Computed values

## reaction CuI* + Al* → AlI* + Cu* on Al/Cu-terminated θ-CuAl2(101)
rev-vdW-DF2 results
Cu-I bond length in the transition state (breaking bond): 3.11 Å
r(I···Al) of the newly forming bond in the transition structure: 2.81 Å
ν‡ (magnitude of the imaginary frequency, fixed slab): 29 cm-1
net adsorbate charge at the transition state from Bader analysis: -0.79 e
ΔE_ZPE‡ for the forward reaction: -0.01 eV